Relaxed structures from a DFT study of atomic H adsorbed on Al-terminated RuAl(100) precovered with 16.7 O per nm²

They can include metastable forms and reference structures, such as a clean host or a free molecule. Learned potentials proposed many of the starting structures, and made any amorphous part.

A slab (Al48HO18Ru36), relaxed in rev-vdW-DF2 with the first 48 atoms held:
103
Lattice="10.7907 0 0 -4.1503 9.9606 0 0 0 25" pbc="T T F"
Al 0 0 6
Al 4.15 0.83 6
Al 8.3 1.66 6
Al 1.66 2.49 6
Al 5.81 3.32 6
Al -0.83 4.15 6
Al 3.32 4.98 6
Al 7.471 5.81 6
Al 0.83 6.64 6
Al 4.98 7.471 6
Al -1.66 8.3 6
Al 2.49 9.131 6
Ru 2.075 0.415 7.496
Ru 6.225 1.245 7.496
Ru -0.415 2.075 7.496
Ru 3.735 2.905 7.496
Ru 7.886 3.735 7.496
Ru 1.245 4.565 7.496
Ru 5.395 5.395 7.496
Ru -1.245 6.225 7.496
Ru 2.905 7.056 7.496
Ru 7.055 7.886 7.496
Ru 0.415 8.716 7.496
Ru 4.565 9.546 7.496
Al 0 0 8.993
Al 4.15 0.83 8.993
Al 8.3 1.66 8.993
Al 1.66 2.49 8.993
Al 5.81 3.32 8.993
Al -0.83 4.15 8.993
Al 3.32 4.98 8.993
Al 7.471 5.81 8.993
Al 0.83 6.64 8.993
Al 4.98 7.471 8.993
Al -1.66 8.3 8.993
Al 2.49 9.131 8.993
Ru 2.075 0.415 10.489
Ru 6.225 1.245 10.489
Ru -0.415 2.075 10.489
Ru 3.735 2.905 10.489
Ru 7.886 3.735 10.489
Ru 1.245 4.565 10.489
Ru 5.395 5.395 10.489
Ru -1.245 6.225 10.489
Ru 2.905 7.056 10.489
Ru 7.055 7.886 10.489
Ru 0.415 8.716 10.489
Ru 4.565 9.546 10.489
Al 4.129 0.886 11.933
Al 8.306 1.617 11.911
Al 5.751 3.319 11.93
Al 3.337 5.008 11.91
Al 4.965 7.451 11.934
Al 2.522 9.088 11.941
Al 1.696 2.482 11.972
Al -0.801 4.175 11.999
Al 7.504 5.803 11.987
Al 0.812 6.691 11.962
Al -1.688 8.265 12.022
Al 6.623 9.925 11.961
Ru 7.825 3.631 13.284
Ru 0.428 8.897 13.339
Ru 6.281 1.206 13.438
Ru -0.461 2.061 13.361
Ru 1.359 4.574 13.377
Ru 5.375 5.389 13.428
Ru 6.958 7.864 13.377
Ru 2.11 0.408 13.476
Ru 3.712 3.005 13.509
Ru 2.904 7.005 13.465
Ru 4.558 9.488 13.516
Ru -1.185 6.25 13.562
H 0.466 5.952 13.992
O 0.786 1.351 14.827
O 5.104 2.113 14.997
O 4.167 4.444 14.978
O 4.158 7.986 14.956
O 7.418 0.38 15.082
Al -1.36 3.741 15.121
Al 7.798 6.219 15.198
Al 6.032 3.672 15.25
Al 2.369 8.739 15.263
Al 3.682 1.074 15.579
O 7.758 2.985 15.576
O 1.934 6.939 15.58
Al -0.719 8.315 15.586
O 0.691 9.498 15.613
Al -3.719 9.604 15.557
O -1.408 5.397 15.727
O -1.869 9.634 15.711
Al 8.867 1.372 15.759
O 6.927 7.765 15.774
O 6.399 5.354 15.869
Al 1.182 2.725 16.032
Al 3.027 5.451 15.993
Al 5.303 6.938 15.999
Al 0.335 6.026 16.074
O 1.429 4.571 16.194
O 9.784 0.056 16.449
O -0.605 2.758 16.398
O 2.753 2.19 16.552
O -0.376 7.327 16.948
O 4.127 6.251 17.053

A slab (Al48HO18Ru36), relaxed in rev-vdW-DF2 with the first 48 atoms held:
103
Lattice="10.7907 0 0 -4.1503 9.9606 0 0 0 25" pbc="T T F"
Al 0 0 6
Al 4.15 0.83 6
Al 8.3 1.66 6
Al 1.66 2.49 6
Al 5.81 3.32 6
Al -0.83 4.15 6
Al 3.32 4.98 6
Al 7.471 5.81 6
Al 0.83 6.64 6
Al 4.98 7.471 6
Al -1.66 8.3 6
Al 2.49 9.131 6
Ru 2.075 0.415 7.496
Ru 6.225 1.245 7.496
Ru -0.415 2.075 7.496
Ru 3.735 2.905 7.496
Ru 7.886 3.735 7.496
Ru 1.245 4.565 7.496
Ru 5.395 5.395 7.496
Ru -1.245 6.225 7.496
Ru 2.905 7.056 7.496
Ru 7.055 7.886 7.496
Ru 0.415 8.716 7.496
Ru 4.565 9.546 7.496
Al 0 0 8.993
Al 4.15 0.83 8.993
Al 8.3 1.66 8.993
Al 1.66 2.49 8.993
Al 5.81 3.32 8.993
Al -0.83 4.15 8.993
Al 3.32 4.98 8.993
Al 7.471 5.81 8.993
Al 0.83 6.64 8.993
Al 4.98 7.471 8.993
Al -1.66 8.3 8.993
Al 2.49 9.131 8.993
Ru 2.075 0.415 10.489
Ru 6.225 1.245 10.489
Ru -0.415 2.075 10.489
Ru 3.735 2.905 10.489
Ru 7.886 3.735 10.489
Ru 1.245 4.565 10.489
Ru 5.395 5.395 10.489
Ru -1.245 6.225 10.489
Ru 2.905 7.056 10.489
Ru 7.055 7.886 10.489
Ru 0.415 8.716 10.489
Ru 4.565 9.546 10.489
Al 1.724 2.546 11.931
Al 5.762 3.323 11.943
Al -0.859 4.162 11.922
Al 0.802 6.59 11.927
Al 4.997 7.48 11.93
Al 6.631 9.938 11.912
Al 4.225 0.86 11.953
Al 8.299 1.647 11.991
Al 3.296 4.92 12.017
Al 7.471 5.891 11.997
Al -1.683 8.225 11.97
Al 2.487 9.173 11.975
Ru -0.314 2.079 13.287
Ru 2.127 0.427 13.357
Ru 3.766 2.831 13.444
Ru 7.774 3.787 13.399
Ru 2.906 7.009 13.406
Ru 7.026 7.992 13.433
Ru 0.36 8.694 13.386
Ru 4.557 9.488 13.413
Ru 6.278 1.306 13.535
Ru 1.157 4.541 13.486
Ru 5.362 5.456 13.513
Ru -1.219 6.11 13.501
H 9.263 3.155 14.093
O 1.508 7.679 14.792
O 0.954 1.3 14.859
O 6.625 4.57 14.98
O -0.824 9.582 14.978
O -0.068 5.068 15.134
O 4.136 6.489 15.102
Al -2.033 8.277 15.213
Al 10.168 0.406 15.349
Al 2.697 9.094 15.291
Al 1.984 2.714 15.354
Al 4.735 0.722 15.563
O 3.705 2.201 15.612
Al 5.121 3.546 15.595
Al 5.621 7.56 15.604
O 7.048 8.857 15.58
Al 7.917 2.659 15.683
O 4.525 9.087 15.7
O 6.237 2.12 15.813
Al 0.454 6.624 15.936
Al 7.88 5.688 15.972
O 9.445 1.851 16.178
Al -0.492 3.583 16.224
O -1.323 7.026 16.27
Al 3.214 5.562 16.39
O 1.558 9.6 16.506
O 8.611 4.149 16.577
O 1.111 3.258 16.745
O 6.574 6.575 16.669
O 4.343 4.411 16.87
O 1.786 6.264 16.978

A slab (Al48HO18Ru36), relaxed in rev-vdW-DF2 with the first 48 atoms held:
103
Lattice="10.7907 0 0 -4.1503 9.9606 0 0 0 25" pbc="T T F"
Al 0 0 6
Al 4.15 0.83 6
Al 8.3 1.66 6
Al 1.66 2.49 6
Al 5.81 3.32 6
Al -0.83 4.15 6
Al 3.32 4.98 6
Al 7.471 5.81 6
Al 0.83 6.64 6
Al 4.98 7.471 6
Al -1.66 8.3 6
Al 2.49 9.131 6
Ru 2.075 0.415 7.496
Ru 6.225 1.245 7.496
Ru -0.415 2.075 7.496
Ru 3.735 2.905 7.496
Ru 7.886 3.735 7.496
Ru 1.245 4.565 7.496
Ru 5.395 5.395 7.496
Ru -1.245 6.225 7.496
Ru 2.905 7.056 7.496
Ru 7.055 7.886 7.496
Ru 0.415 8.716 7.496
Ru 4.565 9.546 7.496
Al 0 0 8.993
Al 4.15 0.83 8.993
Al 8.3 1.66 8.993
Al 1.66 2.49 8.993
Al 5.81 3.32 8.993
Al -0.83 4.15 8.993
Al 3.32 4.98 8.993
Al 7.471 5.81 8.993
Al 0.83 6.64 8.993
Al 4.98 7.471 8.993
Al -1.66 8.3 8.993
Al 2.49 9.131 8.993
Ru 2.075 0.415 10.489
Ru 6.225 1.245 10.489
Ru -0.415 2.075 10.489
Ru 3.735 2.905 10.489
Ru 7.886 3.735 10.489
Ru 1.245 4.565 10.489
Ru 5.395 5.395 10.489
Ru -1.245 6.225 10.489
Ru 2.905 7.056 10.489
Ru 7.055 7.886 10.489
Ru 0.415 8.716 10.489
Ru 4.565 9.546 10.489
Al 4.145 0.907 11.941
Al 3.359 4.99 11.865
Al 7.494 5.862 11.926
Al 0.791 6.702 11.946
Al 2.502 9.08 11.922
Al 8.305 1.694 11.962
Al 1.657 2.467 11.968
Al 5.752 3.296 11.973
Al -0.781 4.15 12.038
Al 4.993 7.426 11.971
Al -1.694 8.257 12.022
Al 6.596 9.91 12
Ru 7.824 3.834 13.311
Ru 1.41 4.581 13.35
Ru 0.404 8.894 13.335
Ru 2.116 0.409 13.443
Ru 6.303 1.163 13.404
Ru -0.461 2.042 13.45
Ru 2.89 6.961 13.383
Ru 6.999 7.827 13.423
Ru 5.344 5.312 13.497
Ru 4.487 9.51 13.491
Ru 3.609 3.041 13.556
Ru -1.163 6.239 13.56
H 0.437 5.835 14.111
O 4.088 7.965 14.818
O 0.793 1.234 14.873
O 3.983 4.613 14.855
O 4.992 2.036 15.06
O 6.684 4.693 15.148
O 7.416 0.267 15.221
Al 7.843 6.04 15.207
Al 2.277 8.672 15.191
Al 6.485 2.924 15.294
Al 9.289 3.428 15.424
Al -3.609 9.428 15.443
Al 3.646 0.939 15.643
Al -0.748 8.162 15.582
O 0.638 9.389 15.61
O 1.951 6.894 15.659
O -1.414 5.147 15.82
O 6.922 7.483 15.779
O -1.862 9.499 15.84
Al 8.904 1.049 16.036
Al 1.248 2.655 16.096
Al 3.112 5.544 16.102
Al 0.335 5.871 16.093
Al 5.178 7.687 16.226
O 7.873 2.539 16.314
O 1.516 4.51 16.325
O 5.643 9.502 16.5
O 2.772 2.064 16.635
O -0.493 2.436 16.561
O -0.409 7.173 16.945
O 4.331 6.416 17.02

A slab (Al48HO18Ru36), relaxed in rev-vdW-DF2 with the first 48 atoms held:
103
Lattice="10.7907 0 0 -4.1503 9.9606 0 0 0 25" pbc="T T F"
Al 0 0 6
Al 4.15 0.83 6
Al 8.3 1.66 6
Al 1.66 2.49 6
Al 5.81 3.32 6
Al -0.83 4.15 6
Al 3.32 4.98 6
Al 7.471 5.81 6
Al 0.83 6.64 6
Al 4.98 7.471 6
Al -1.66 8.3 6
Al 2.49 9.131 6
Ru 2.075 0.415 7.496
Ru 6.225 1.245 7.496
Ru -0.415 2.075 7.496
Ru 3.735 2.905 7.496
Ru 7.886 3.735 7.496
Ru 1.245 4.565 7.496
Ru 5.395 5.395 7.496
Ru -1.245 6.225 7.496
Ru 2.905 7.056 7.496
Ru 7.055 7.886 7.496
Ru 0.415 8.716 7.496
Ru 4.565 9.546 7.496
Al 0 0 8.993
Al 4.15 0.83 8.993
Al 8.3 1.66 8.993
Al 1.66 2.49 8.993
Al 5.81 3.32 8.993
Al -0.83 4.15 8.993
Al 3.32 4.98 8.993
Al 7.471 5.81 8.993
Al 0.83 6.64 8.993
Al 4.98 7.471 8.993
Al -1.66 8.3 8.993
Al 2.49 9.131 8.993
Ru 2.075 0.415 10.489
Ru 6.225 1.245 10.489
Ru -0.415 2.075 10.489
Ru 3.735 2.905 10.489
Ru 7.886 3.735 10.489
Ru 1.245 4.565 10.489
Ru 5.395 5.395 10.489
Ru -1.245 6.225 10.489
Ru 2.905 7.056 10.489
Ru 7.055 7.886 10.489
Ru 0.415 8.716 10.489
Ru 4.565 9.546 10.489
Al 0.05 0.039 11.912
Al 1.646 2.501 11.92
Al 5.894 3.363 11.944
Al 0.883 6.678 11.94
Al 4.15 0.732 11.955
Al 8.302 1.72 11.954
Al -0.884 4.086 11.957
Al 3.299 5.036 11.975
Al 7.424 5.787 11.985
Al 4.963 7.404 11.983
Al -1.662 8.361 11.959
Al 2.417 9.069 11.975
Ru 3.833 2.867 13.29
Ru -1.227 6.18 13.34
Ru 4.582 9.55 13.314
Ru 2.094 0.527 13.413
Ru 6.216 1.231 13.388
Ru -0.393 2.021 13.406
Ru 1.106 4.623 13.408
Ru 7.057 7.945 13.397
Ru 7.901 3.757 13.532
Ru 5.354 5.336 13.478
Ru 0.347 8.605 13.524
Ru 2.955 7.093 13.569
H 1.7 6.08 14.208
O 2.58 3.709 14.748
O 7.431 0.246 14.777
O -2.515 6.911 14.837
O 4.983 2.121 14.88
O 5.919 9.037 14.903
Al 8.576 1.604 15.312
Al 1.118 2.708 15.299
Al 3.901 0.729 15.358
Al -1.34 4.723 15.534
Al 3.471 5.111 15.493
Al 6.753 5.948 15.484
Al 4.871 7.72 15.47
O 2.171 1.267 15.613
O 0.452 7.632 15.6
Al 1.886 9.014 15.573
Al -3.396 9.925 15.618
O -0.369 1.489 15.698
Al 6.324 3.143 15.665
O 7.708 4.471 15.722
O 5.203 4.593 15.663
O 3.174 7.838 15.739
O 0.273 4.119 15.993
Al -1.355 7.66 16.073
Al 0.813 5.907 16.368
O 4.983 0.063 16.524
O 7.453 2.125 16.526
O 5.921 6.967 16.59
O -2.392 8.905 16.61
O 2.424 5.529 16.806
O -0.975 6.046 16.79

A slab (Al48O18Ru36), relaxed in rev-vdW-DF2 with the first 48 atoms held:
102
Lattice="10.7907 0 0 -4.1503 9.9606 0 0 0 25" pbc="T T F"
Al 0 0 6
Al 4.15 0.83 6
Al 8.3 1.66 6
Al 1.66 2.49 6
Al 5.81 3.32 6
Al -0.83 4.15 6
Al 3.32 4.98 6
Al 7.471 5.81 6
Al 0.83 6.64 6
Al 4.98 7.471 6
Al -1.66 8.3 6
Al 2.49 9.131 6
Ru 2.075 0.415 7.496
Ru 6.225 1.245 7.496
Ru -0.415 2.075 7.496
Ru 3.735 2.905 7.496
Ru 7.886 3.735 7.496
Ru 1.245 4.565 7.496
Ru 5.395 5.395 7.496
Ru -1.245 6.225 7.496
Ru 2.905 7.056 7.496
Ru 7.055 7.886 7.496
Ru 0.415 8.716 7.496
Ru 4.565 9.546 7.496
Al 0 0 8.993
Al 4.15 0.83 8.993
Al 8.3 1.66 8.993
Al 1.66 2.49 8.993
Al 5.81 3.32 8.993
Al -0.83 4.15 8.993
Al 3.32 4.98 8.993
Al 7.471 5.81 8.993
Al 0.83 6.64 8.993
Al 4.98 7.471 8.993
Al -1.66 8.3 8.993
Al 2.49 9.131 8.993
Ru 2.075 0.415 10.489
Ru 6.225 1.245 10.489
Ru -0.415 2.075 10.489
Ru 3.735 2.905 10.489
Ru 7.886 3.735 10.489
Ru 1.245 4.565 10.489
Ru 5.395 5.395 10.489
Ru -1.245 6.225 10.489
Ru 2.905 7.056 10.489
Ru 7.055 7.886 10.489
Ru 0.415 8.716 10.489
Ru 4.565 9.546 10.489
Al 10.779 0.017 11.941
Al 4.253 0.854 11.941
Al 8.265 1.576 11.931
Al 5.767 3.323 11.943
Al -0.803 4.215 11.909
Al 0.806 6.601 11.933
Al 5.019 7.514 11.93
Al 1.638 2.544 11.98
Al 3.245 4.915 11.998
Al 7.459 5.896 12.014
Al -1.661 8.184 11.965
Al 2.497 9.168 11.98
Ru 2.193 0.366 13.285
Ru 7.913 3.679 13.294
Ru -0.572 2.198 13.393
Ru 3.745 2.831 13.403
Ru 5.283 5.465 13.407
Ru 2.936 7.01 13.4
Ru 7.078 8.001 13.441
Ru 0.391 8.692 13.395
Ru 4.589 9.501 13.424
Ru 6.285 1.31 13.527
Ru 1.119 4.591 13.513
Ru -1.251 6.12 13.599
O 0.97 1.293 14.71
O 6.55 4.449 14.756
O 1.608 7.718 14.796
O -0.83 9.569 14.919
O 4.191 6.486 15.084
O 0.005 5.312 15.201
Al 10.286 0.341 15.313
Al 1.989 2.693 15.28
Al 2.769 9.114 15.309
Al -1.911 8.171 15.409
Al 5.143 3.463 15.536
Al 4.726 0.666 15.554
O 3.713 2.165 15.579
Al 7.984 2.52 15.551
Al 7.768 5.531 15.604
Al 5.681 7.548 15.553
O -3.63 8.83 15.601
O 4.607 9.08 15.706
O 6.278 2.065 15.755
O 9.563 1.838 16.018
Al -0.459 3.702 16.035
Al 0.638 6.801 16.129
O 8.591 4.091 16.347
Al 3.366 5.563 16.423
O 6.663 6.49 16.517
O 1.597 9.594 16.505
O 1.11 3.297 16.634
O -0.913 7.425 16.603
O 4.462 4.36 16.835
O 2.013 6.333 17.059
